Simulation summary

r2SCAN predicts that Cu$_2$Al$_4$Bi in I4/mmm has a net spin moment of 0.0 Bohr magnetons per atom.
PBE0 gives Ca$_2$Ti$_3$O$_8$ in R$\bar{3}$m a net spin moment of 0.0 Bohr magnetons per atom.
r2SCANh predicts that In$_3$Sn$_3$ReSi$_2$O$_9$ in R3m has a net spin moment of 0.0 Bohr magnetons per atom.
r2SCAN+rVV10 predicts that Ba$_2$ZnSe$_3$ in Pnma has a net spin moment of 0.0 Bohr magnetons per atom.
r2SCAN gives PbDy2N in #194 (remark: 4f moments left out) a net spin moment of 0.0 Bohr magnetons per atom.
r2SCAN+U gives Tl$_2$Pb$_2$Cu$_2$GeSiO$_8$ in P$\bar{1}$ a net spin moment of 0.0 Bohr magnetons per atom.
r2SCAN predicts that CaLaCu$_2$O$_4$ in I4/mmm has a net spin moment of 0.0 Bohr magnetons per atom.
r2SCAN gives Li$_2$Cu$_9$NiGa$_4$S$_{16}$ in P$\bar{4}$2m a net spin moment of 0.0 Bohr magnetons per atom.